DFT results

r²SCAN predicts that a Mg5RhPd5Bi(0 0 1) slab (#47) (remark: on (001), S next to Pd, H to Mg and Pd) has a dissociative chemisorption energy of H2S with fragments on neighbouring sites at the r²SCAN level of -0.18 eV.

the study of adsorption in HSE06 (starting from r2SCAN's structures) predicts that the (0001) surface of Ti3Au2C2 (R-3m) has a ΔE_O* (HSE06) of 3.01 eV.